First-principles data

Q: What does r2SCAN+rVV10 give for a Sb atom occupying a Sn lattice site (SbSn) in SnGe₂Si₅ (Amm2) (dopant: Sb, 12.5%)?
A: The calculated gap between the highest occupied and lowest unoccupied levels is 0.000 eV.